crystal & symmetry & system & theory & remark & result \\
\hline
Al$_{12}$Pt$_3$Co & No. 123 & -2.25% equibiaxial strain in (001), other strain components zero & MS1 & - & electronic density of states near the Fermi level (within about 0.4 eV) 0.387 states/eV per atom; mean in-plane normal stress in the tension-positive convention -8.452 GPa \\
Sn$_3$Bi$_2$Sb$_6$ & No. 160 & P = 1 GPa & LDA & - & electronic density of states near the Fermi level (within about 0.4 eV) 0.387 states/eV per atom \\
Co2PdPtNi5 & P1 & - & r2SCAN & - & electronic density of states near the Fermi level (within about 0.4 eV) 0.968 states/eV per atom; spin polarisation of the electronic states near the Fermi level -72.61 %; highest spin moment of any atom 2.113 μB \\
PtSnS$_2$Te$_2$ & No. 44 & -2% uniaxial strain parallel to [010] & r2SCAN & - & electronic density of states near the Fermi level (within about 0.4 eV) 0.169 states/eV per atom; E$_{strained}$ − E$_{unstrained}$ 1.759 meV atom⁻¹; uniaxial stress (tension positive) -1.078 GPa \\
ZrHf$_4$STe$_9$ & No. 8 & - & LDA & - & electronic density of states near the Fermi level (within about 0.4 eV) 0.275 states/eV per atom \\
Ru$_2$MnMg & No. 166 & - & AM05 & - & electronic density of states near the Fermi level (within about 0.4 eV) 1.113 states/eV per atom; highest spin moment of any atom 2.368 μB \\
Gd3TiO & P-4m2 & - & PBEsol & doubtful & electronic density of states near the Fermi level (within about 0.4 eV) 1.144 states/eV per atom; highest spin moment of any atom 6.851 μB \\
AuSn2Sb3 & Cc & - & OFR2 & - & electronic density of states near the Fermi level (within about 0.4 eV) 0.190 states/eV per atom \\
GaTiAg$_2$O$_4$ & No. 12 & - & PBEsol & - & electronic density of states near the Fermi level (within about 0.4 eV) 0.329 states/eV per atom \\
PbAlPd$_2$ & No. 14 & - & HSE06 & - & electronic density of states near the Fermi level (within about 0.4 eV) 0.280 states/eV per atom \\
InLa$_6$Se$_8$ & No. 225 & - & PBEsol+U & - & electronic density of states near the Fermi level (within about 0.4 eV) 0.409 states/eV per atom \\
ZrW$_3$S$_8$ & No. 187 & - & LDA & - & electronic density of states near the Fermi level (within about 0.4 eV) 0.143 states/eV per atom; modulus of rigidity (Hill average) 38.35 GPa; Young's modulus (Voigt–Reuss–Hill average) 96.51 GPa; elastic constant C$_{11}$ 210.3 GPa; elastic constant C$_{12}$ 73.12 GPa; elastic constant C$_{13}$ 14.13 GPa \\
Ga$_2$Nb$_2$ZrHf & No. 123 & - & PBEsol & - & electronic density of states near the Fermi level (within about 0.4 eV) 0.751 states/eV per atom \\
FeS2I & C2/m & +4.5% biaxial strain in the (001) plane & PBEsol & - & electronic density of states near the Fermi level (within about 0.4 eV) 0.870 states/eV per atom; highest spin moment of any atom 0.633 μB; mean in-plane normal stress in the tension-positive convention 6.349 GPa \\
Hf4CO & Pmm2 & - & HSE06 & - & electronic density of states near the Fermi level (within about 0.4 eV) 0.328 states/eV per atom \\
CdZnCu$_2$Pt$_4$Sc$_8$ & No. 10 & - & optPBE-vdW & - & electronic density of states near the Fermi level (within about 0.4 eV) 0.683 states/eV per atom \\
NiAg8In5 & Amm2 & - & SOGGA & - & electronic density of states near the Fermi level (within about 0.4 eV) 0.347 states/eV per atom \\
AlIrNbLi & No. 215 & - & SCAN & - & electronic density of states near the Fermi level (within about 0.4 eV) 0.325 states/eV per atom \\
V3C & Pnma & - & r2SCAN+rVV10 & - & electronic density of states near the Fermi level (within about 0.4 eV) 0.749 states/eV per atom \\
Ca2LuPt7P3 & I-4m2 & - & PBEsol & - & electronic density of states near the Fermi level (within about 0.4 eV) 0.311 states/eV per atom; modulus of rigidity (Hill average) 58.49 GPa; Young's modulus (Voigt–Reuss–Hill average) 156.8 GPa; elastic constant C$_{11}$ 236.8 GPa; elastic constant C$_{12}$ 125.0 GPa; elastic constant C$_{13}$ 124.9 GPa \\
La$_2$SbSe & No. 166 & - & mTASK & - & electronic density of states near the Fermi level (within about 0.4 eV) 0.348 states/eV per atom \\
Al$_8$Pt$_6$Si & No. 148 & lattice parameters set to Pt$_6$Ga$_8$Si values & PBEsol & - & electronic density of states near the Fermi level (within about 0.4 eV) 0.191 states/eV per atom \\
Sr4Ir4Ga2SiGe & I4mm & - & LDA & - & electronic density of states near the Fermi level (within about 0.4 eV) 0.488 states/eV per atom \\
Sn$_2$TaZrS$_8$ & No. 10 & +2.4% equibiaxial strain in (100), other strain components zero & SCAN+rVV10 & - & electronic density of states near the Fermi level (within about 0.4 eV) 0.205 states/eV per atom; E$_{strained}$ − E$_{unstrained}$ 8.876 meV atom⁻¹; mean in-plane normal stress in the tension-positive convention 2.431 GPa \\
BiAgTe$_2$ & No. 123 & - & MS0 & - & electronic density of states near the Fermi level (within about 0.4 eV) 0.462 states/eV per atom; total energy with respect to the R$\bar{3}$m structure 97.34 meV atom⁻¹ \\
Cr6SnSi & R-3 & - & PBEsol & - & electronic density of states near the Fermi level (within about 0.4 eV) 0.810 states/eV per atom \\
V$_2$NbS$_2$Se$_4$ & No. 156 & ferromagnetic order & rev-vdW-DF2 & - & electronic density of states near the Fermi level (within about 0.4 eV) 0.547 states/eV per atom; spin polarisation of the electronic states near the Fermi level -5.18 %; highest spin moment of any atom 0.882 μB \\
Ga$_2$ZnY$_3$ & No. 139 & (001) in-plane biaxial strain of -3% & r2SCAN & - & electronic density of states near the Fermi level (within about 0.4 eV) 0.527 states/eV per atom; E$_{strained}$ − E$_{unstrained}$ 11.78 meV atom⁻¹; mean in-plane normal stress in the tension-positive convention -2.465 GPa \\
AlTi$_3$C$_2$ & No. 194 & -3% equibiaxial strain in (11$\bar{2}$0), other strain components zero & r2SCAN+D3(BJ) & - & electronic density of states near the Fermi level (within about 0.4 eV) 0.278 states/eV per atom; E$_{strained}$ − E$_{unstrained}$ 32.83 meV atom⁻¹; mean in-plane normal stress in the tension-positive convention -15.04 GPa \\
InPtNiMg & No. 123 & - & PBEsol & - & electronic density of states near the Fermi level (within about 0.4 eV) 0.398 states/eV per atom \\
Ti$_2$VSi$_3$C$_6$ & No. 156 & +1% uniaxial strain parallel to [11$\bar{2}$0] & LDA & - & electronic density of states near the Fermi level (within about 0.4 eV) 0.317 states/eV per atom \\
Ni$_9$GdMg$_2$ & No. 166 & - & PBEsol & - & electronic density of states near the Fermi level (within about 0.4 eV) 1.071 states/eV per atom; spin polarisation of the electronic states near the Fermi level 16.69 %; highest spin moment of any atom 6.808 μB \\